When CoAl (cobalt aluminide) (Pm-3m) (under uniaxial strain perpendicular to (111), in-plane lattice parameters fixed) is calculated with DFT-PBEsol (remark: not checked against measurements), the theoretical strength σth without Poisson contraction (uniaxial strain, first Cauchy stress peak) is 33.7 GPa and the critical engineering strain εc at peak tensile stress is 27 %.